- gas-phase dissociative electron attachment e⁻ + Si(OMe)3(OtBu) → Si(OMe)2(OtBu) + OCH3⁻: ωB97M-V//ωB97X-D3(BJ) (remark: not checked against measurements) thermochemical threshold E_th(0 K) 3.92 eV
- dissociative electron attachment to gas-phase NHBr2 giving NHBr⁻ (a weakly bound complex of fragments) + Br: CCSD(T)//ωB97X-D3(BJ) (remark: not checked against measurements) thermochemical threshold E_th(0 K) -0.01 eV
- reaction PO(OH)2(g) + e⁻ → PO(OH)⁻(g) + OH(g): CCSD(T)//ωB97X-D3(BJ) (remark: not checked against measurements) thermochemical threshold E_th(0 K) 2.05 eV
- gas-phase electron-impact dissociative ionization SrCl + e⁻ → Sr⁺ + Cl + 2e⁻: CCSD(T)//ωB97X-D3(BJ) (remark: not checked against measurements) thermochemical threshold E_th(0 K) 9.84 eV
- dissociative (e,2e) ionization of gas-phase SiF(NH2)2 to NH2⁺ and neutral SiF(NH2): PBE0-D3(BJ)//ωB97X-D3(BJ) (remark: not checked against measurements) thermochemical threshold E_th(0 K) 13.67 eV
- the gas-phase dissociative electron attachment e⁻ + Zr(OH) → Zr⁻ + OH: r2SCAN-D4//ωB97X-D3(BJ) (remark: not checked against measurements; an atom's spin-orbit lowering may be too small) thermochemical threshold E_th(0 K) 4.51 eV
- gas-phase dissociative electron attachment e⁻ + Si(CH2SiMe3)Cl3 → SiCl3 + CH2SiMe3⁻: ωB97M-V//ωB97X-D3(BJ) (remark: not checked against measurements) thermochemical threshold E_th(0 K) 3.28 eV
- gas-phase dissociative ionization e⁻ + S(OH)(OiPr) → S(OH) + OiPr⁺ (rearranged) + 2 e⁻: ωB97M-V//ωB97X-D3(BJ) (remark: not checked against measurements) thermochemical threshold E_th(0 K) 8.38 eV
- gas-phase ion-pair formation e⁻ + GeCl3(dmp) → GeCl3⁻ + dmp⁺ (rearranged) + e⁻, dmp: 3-dimethylaminopropyl: ωB97M-V//ωB97X-D3(BJ) (remark: not checked against measurements) thermochemical threshold E_th(0 K) 4.48 eV
- gas-phase dissociative electron attachment e⁻ + ZrCpF → ZrF + Cp⁻: ωB97M-V//ωB97X-D3(BJ) (remark: not checked against measurements; a ground state's spin is unsure) thermochemical threshold E_th(0 K) 2.77 eV
- dissociative (e,2e) ionization of gas-phase CuCl(C2H4) to C2H4⁺ and neutral CuCl: ωB97M-V//ωB97X-D3(BJ) (remark: not checked against measurements; unsure, as CCSD(T) disagrees) thermochemical threshold E_th(0 K) 11.80 eV
- dipolar dissociation (DD) channel e⁻ + SiF2(OSiH3) → F⁻ + [SiF(OSiH3)]⁺ + e⁻ (gas phase): r2SCAN-D4//ωB97X-D3(BJ) (remark: not checked against measurements) thermochemical threshold E_th(0 K) 10.77 eV
- gas-phase dissociative electron attachment e⁻ + TaEtCl → TaCl + C2H5⁻: ωB97M-V//ωB97X-D3(BJ) (remark: not checked against measurements; a ground state's spin is unsure) thermochemical threshold E_th(0 K) 3.41 eV
- electron-induced dipolar dissociation of gaseous SnCl(NH2)2 into SnCl(NH2)⁺ and NH2⁻: ωB97M-V//ωB97X-D3(BJ) (remark: not checked against measurements) thermochemical threshold E_th(0 K) 9.54 eV
- gas-phase ion-pair formation e⁻ + c-C4H6F2 → C4H6F⁺ (SMILES F[C]1CCC1) + F⁻ + e⁻, parent molecule: 1,1-difluorocyclobutane: ωB97M-V//ωB97X-D3(BJ) (remark: not checked against measurements) thermochemical threshold E_th(0 K) 8.92 eV
- gas-phase dissociative ionization e⁻ + GeMeCl → GeCl + CH3⁺ + 2 e⁻: ωB97M-V//ωB97X-D3(BJ) (remark: not checked against measurements) thermochemical threshold E_th(0 K) 12.45 eV